{"formula": "orthorhombic Pd3Ag3Sn2", "sg": "No. 25", "xc": "DFT-PBE", "lattice constant a [Å]": 4.736, "lattice constant b [Å]": 5.927, "lattice constant c [Å]": 5.054, "density [g/cm³]": 10.30, "mean distance to the nearest neighbour [Å]": 2.850, "shortest distance from Ag to its first shell of neighbours [Å]": 2.836}
{"formula": "orthorhombic PtCu3Al8", "sg": "No. 21", "case": "(100) biaxial strain, ε = -1%", "xc": "DFT-PBEsol", "remark": "doubtful", "energy relative to the unstrained cell [meV/atom]": 2.306}
{"formula": "tetragonal Sn2PbSi5", "sg": "No. 111", "xc": "DFT-PBEsol", "energy of formation [eV per atom]": 0.2}
{"formula": "cubic SrNbO3", "case": "(001) biaxial strain, ε = +2.4%", "xc": "WC", "remark": "doubtful: the k-mesh, or the interpolation on it, may be too coarse", "density of states at the Fermi level [states/eV per atom]": 0.262}